* Pb2TiSnO6 [Fm-3m]: DFT (PBE) bulk modulus B 159 GPa
* Al4AsP3 [P-43m]: MACE-MPA-0 (machine-learned potential) bulk modulus B 95 GPa
* ordered Ta2.5Nb0.5B2 [P4/m]: PET-OMat-S (machine-learned potential) bulk modulus B 257 GPa
* Ni2CuZn3 [P4/mmm]: MACE-MPA-0 (machine-learned potential) bulk modulus B 132 GPa
* diplatinum silicide [I4/mmm]: DFT (PBE) bulk modulus B 205 GPa
* HfSn2Se6 [C2/m]: PET-OMat-S+D3(BJ) (machine-learned potential) bulk modulus B 36 GPa
* Mn2CoPtNi12 [I4/mmm]: MACE-MPA-0 (machine-learned potential) bulk modulus B 197 GPa
* GeSb2Se2Te2 [R3m]: rev-vdW-DF2 bulk modulus B 36 GPa